compound	symmetry	system	method	AMSET hole mobility along the second-best axis at 300 K [cm²/Vs]	Fröhlich scattering fraction for holes in the impurity-free crystal at 300 K [%]	1/τ_POP (holes, pure crystal, 300 K) [per ps]	AMSET-calculated mobility at 300 K for a hole concentration of 10¹⁹ cm⁻³ [cm²/Vs]	σ (p = 10¹⁹ cm⁻³, 300 K, AMSET) [S/cm]	p-type PF_max (AMSET, best axis, 300 K) [μW/(cm K²)]
SnS	P213	temperature: 300, carriers: holes, doping: 19	r²SCAN	16	84	62.0	13	20	17.1